Calculated properties

Task: estimate the optB88-vdW result for monoclinic TaCl5 in P2_1/c.
Answer: formation energy -1.60 eV per atom
As measured, TaCl5 (C2/m) has a formation enthalpy of -1.482 eV/atom (298 K, chlorination calorimetry).